Calculated properties

Au2RhHf [P4/mmm]
functional: SCAN
density of electronic states g(E) within roughly 0.2 eV on either side of the Fermi level: 0.703 states/eV per atom
average electron speed at the Fermi level: 3.288 10⁵ m/s